{"formula": "ScCsGeS₄", "sg": "P2₁/m, #11", "xc": "r2SCAN+rVV10", "nearest-neighbour Ge–S distance [Å]": 2.17, "nearest-neighbour Sc–S distance [Å]": 2.55, "nearest-neighbour Cs–S distance [Å]": 3.28}
{"formula": "Sr₃Si₅", "sg": "Cmcm, #63", "xc": "DFT-r2SCAN", "mean net atomic charge of Sr from Bader analysis [e]": 1.34, "mean net atomic charge of Si from Bader analysis [e]": -0.80}